We ran r²SCAN on tetragonal V-Co compound V$_{2}$Co [I4/mcm, no. 140] and found that its density is 7.182 g/cm³, its mean distance to the nearest neighbour is 2.401 Å, its lattice constant a is 5.625 Å, its lattice constant c is 4.700 Å and its mean distance from the V site to its 15 nearest neighbours is 2.768 Å.
We ran r²SCAN on BaAu2Si2 [I4/mmm] and found that its density is 9.167 g/cm³, its mean distance to the nearest neighbour is 2.729 Å, its lattice constant a is 4.559 Å, its lattice constant c is 10.24 Å and its mean distance from the Ba site to its 16 nearest neighbours is 3.440 Å.
We ran r²SCAN on cubic Li-Zr-Rh-Sn compound LiZrRhSn [F-43m, no. 216] ((001) plane strained biaxially by -2.25%) and found that its density is 8.109 g/cm³, its mean distance to the nearest neighbour is 2.772 Å, its shortest distance from Sn to its first shell of neighbours is 2.772 Å, its longest distance from Sn to its first shell of neighbours is 2.772 Å and its strain normal to the (001) plane is 2.533 %.
When CuAuIn2S4 [I-4] is calculated with r²SCAN, the density is 5.675 g/cm³, the mean distance to the nearest neighbour is 2.379 Å, the lattice constant a is 5.638 Å, the lattice constant c is 11.39 Å and the mean distance from the In site to its 4 nearest neighbours is 2.494 Å.
We ran GGA-PBEsol on orthorhombic ordered Si$_{0.5}$Ge$_{0.5}$O$_{2}$ [C222$_{1}$, no. 20] and found that its density is 3.113 g/cm³, its mean distance to the nearest neighbour is 1.649 Å, its lattice constant a is 7.076 Å, its lattice constant b is 7.081 Å, its lattice constant c is 7.014 Å and its mean distance from Si to its 4 nearest neighbours is 1.631 Å.
We ran r²SCAN on TaRu2Al [I-4m2] and found that its density is 11.61 g/cm³, its mean distance to the nearest neighbour is 2.599 Å, its lattice constant a is 3.675 Å, its lattice constant c is 8.684 Å and its mean distance from the Al site to its 12 nearest neighbours is 2.762 Å.
When OsGa [Pm-3m] is calculated with r²SCAN, the density is 15.70 g/cm³, the mean distance to the nearest neighbour is 2.614 Å, the lattice constant a is 3.018 Å and the mean distance from the Os site to its 8 nearest neighbours is 2.614 Å.
When Sc2TiPtN [P4/mmm] is calculated with r²SCAN, the density is 7.468 g/cm³, the mean distance to the nearest neighbour is 2.273 Å, the lattice constant a is 4.387 Å, the lattice constant c is 4.007 Å and the mean distance from the Pt site to its 12 nearest neighbours is 3.015 Å.